[HSE06] wurtzite beryllium oxide (space group P6₃mc), F interstitial (Fᵢ) (remark: the guest may have taken a host atom's site; this charge state isn't settled): distance from the F atom to its nearest neighbour, Be (charge +2) = 1.65 Å
[harmonic transition-state theory on r²SCAN+rVV10//rev-vdW-DF2] C₂H₅* dissociation into CH₃* and CH₂* on Ir(111) (remark: the same calculation in rev-vdW-DF2 missed its lab check on barriers): log10 of the forward rate constant in s⁻¹ (200 °C) = -1.3, log10 of the forward rate constant in s⁻¹ (300 °C) = 1.2, log10 of the forward rate constant in s⁻¹ (400 °C) = 3.0, log10 of the backward rate constant in s⁻¹ (300 °C, per site at unit coverages) = 0.4
[rev-vdW-DF2] single aluminum atom adsorbed on a suspended GaSe monolayer (remark: a carrier spreads over the cell; not checked against measurements): binding energy of the free neutral atom to the sheet (positive if bound) = 1.14 eV
[LAK ΔSCF on r²SCAN geometries] orthorhombic Hf₀.₅Zr₀.₅O₂ sandwiched between two TiN(111) electrodes, O atom (bonded to 2 Hf at 2.02 to 2.07 Å and 1 Zr at 2.14 Å; 3.5 Å into the orthorhombic Hf0.5Zr0.5O2 from the electrode's outer plane that the polarization points away from) in a stack (remark: atoms' shifts narrowly missed their lab check; one small model of the interface; the stack's own moments are left out; the oxide's binding energies are probably too high): core-level O 1s binding energy (from the Fermi level, calibrated to one measured line) = 531.24 eV
[rev-vdW-DF2//r²SCAN+rVV10] initially bare Al(111), after adsorbing 21.8 O per nm², removal of one surface atom as Al(g), 0.83 nm² cell (remark: not checked against measurements; a rebuilt layer, which a real surface needn't reach; an upper bound): removal energy (at the easiest site found, with any ligands taken from the surface) = 5.16 eV
[HSE06 on r²SCAN geometries] a-In–Ga–Zn–O with cation ratio In:Ga:Zn = 4:2:3, O atom (bonded to 2 In and 1 Ga; 3.91 Å from the defect) at interstitial H (charge -1; as H on metal; nearest metals In at 1.9 Å, In at 2.1 Å, In at 3.0 Å, Zn at 3.3 Å and Ga at 3.6 Å) (remark: such values missed their lab check; a learned potential made the glass; usually not the lowest form at this charge): quadrupole coupling C_Q of ¹⁷O = 4.87 MHz
[r²SCAN+rVV10] vacuum-separated Hf₀.₅Zr₀.₅O₂ (100) slab containing 6 cation layers and constructed from the monoclinic structure (space group P21/c), Hf and Zr in alternate planes, with 2 H2O taken up on each face per 27 Å² cell (remark: not checked against measurements): mean cation Bader charge in cation layer 1 (counted from the surface, mean of both faces) = 2.66 e, mean cation Bader charge in cation layer 2 (counted from the surface, mean of both faces) = 2.66 e, mean cation Bader charge in cation layer 3 (counted from the surface, mean of both faces) = 2.66 e
[B2GP-PLYP-D3(BJ)//ωB97X-D3(BJ)] gas-phase ion-pair formation e⁻ + Y(OMe)3 → Y(OMe)2⁺ + OCH3⁻ + e⁻ (remark: not checked against measurements): thermochemical threshold energy at 0 K = 8.68 eV
[PBEsol] Sn-doped Σ3 (112)[11̄0] symmetric tilt grain boundary in bcc Mo, one solute atom per 0.73 nm² (remark: the same calculation in r2SCAN missed its lab check): segregation energy from a substitutional site in bulk Mo (negative if bound) (most stable site) = -0.24 eV
[r²SCAN with semicore states] amorphous form of InGaZnO₄, Zn atom (bonded to 6 O at 1.99 to 2.27 Å), defect-free, quenched sample 2 (remark: such values missed their lab check; a learned potential made the glass; the sign means little, as η is near 1): quadrupole coupling C_Q of ⁶⁷Zn = 3.0 MHz
[ωB97X-D3(BJ)] gaseous OsS2⁺, doublet, cation of: osmium disulfide: Os-S distance (center to ligand) = 2.008 Å, S-Os-S angle = 110 degrees
[HISS] alpha-quartz silica, H-Mg pair (Hᵢ–Mg_Si), net spin 0 μB at charge +1 and 1 μB at charge 0, in a metastable form at charge +1 (remark: it has rearranged away from the named sites; a lower electronic state was found; one vibration describes it poorly; such barriers missed their lab check, and real ones can be far lower): Marcus capture barrier (electron capture at charge +1) = 0.28 eV, classical capture barrier from the configuration-coordinate curves (hole capture at charge 0) = 1.09 eV, Marcus capture barrier (hole capture at charge 0) = 0.33 eV
[r²SCAN] a Si dangling bond (backed by two Si and one O) with P in place of the Si near the interface of HfO2 on Si(001), 0.5 Å into the Si from interface 1, the upper (001) face of Si against HfO2 (remark: one site in one model; one charge is only metastable; the same calculation in HSE06 missed its lab check): transition level above valence band of Si (0/-1) = 0.84 eV
[RPBE] orthorhombic zirconium disilicide (space group Cmcm), jump of one host Si atom into a neighboring Si vacancy, 2.39 Å jump with fractional vector 0, -0.1, -0.5, from the 4c Si site whose nearest neighbor is Si at 2.39 Å to an equivalent one (remark: not checked against measurements): energy barrier = 0.32 eV
[r²SCAN + T-matrix] rutile SnO2 (space group P42/mnm), Nb on Sn's site, charge +1 (remark: not checked against measurements; the defect's scattering is probably a little low; a weak resonance can come from the cell's size; the change in the bonds probably reaches beyond the atoms calculated): resonant phonon-scattering frequency = 2.6 THz
[RPBE//r²SCAN+rVV10] CoCl₂(101̄4) plus one CoCl₂ unit, reaction Co* + 2 Cl* → CoCl2(g) at the added Co atom (originally bonded to 4 Cl), 1.49 nm² cell (remark: not checked against measurements; its electronic state is in doubt): desorption energy of the etch product = 0.34 eV